Calculated properties

Crystal, Symmetry, Case, Method, Result
Mg2AlSi2, Immm, +1.6% uniaxial strain along [010], r2SCAN+D3(BJ), density of electronic states g(E) within roughly 0.2 eV on either side of the Fermi level 0.320 states/eV per atom; elastic strain energy 2.641 meV/atom; uniaxial stress σ (positive in tension) 2.625 GPa
Ag2TaNbO6, R3, -, TASK, calculated smallest valence-to-conduction band gap at the same k-point 2.644 eV
BaCa3Zn2N2As2, Pm, -, r2SCAN, conduction-band effective mass 0.92 m0
Cd3Zn3Se5Te, P3m1, "+1.6% biaxial strain in the (0001) plane, other dimensions held", PBEsol, elastic strain energy 4.264 meV/atom; direction-averaged in-plane stress σ_ip (positive for tension) 1.825 GPa
MnFeSi4, P4/mmm, -, PBEsol, lattice parameter a 2.701 angstrom; cell length c 10.22 angstrom; calculated density 4.967 g cm⁻³; nearest-neighbor distance averaged over all atoms 2.349 angstrom
LiAuSe, Cmcm, -, HSE06, calculated bandgap 1.7 eV
Sc4SbTe3, Pmm2, -, WC, density of electronic states g(E) within roughly 0.2 eV on either side of the Fermi level 0.658 states/eV per atom
KNbSe2, P63/mmc, -, r2SCAN, formation energy per atom -1.2 eV/atom